Compound  Space group  System  Method  Remark  Residual resistivity increase per at.% of defects, dilute limit [μΩ cm per at.%]
Au  Fm-3m  substitutional Re (Re_Au)  PBEsol + defect scattering theory  it's magnetic in only some functionals; its electronic state is unsure  17.1
NiAl  Pm-3m  V on Al's site  LAK + defect scattering theory  not checked against measurements  9.99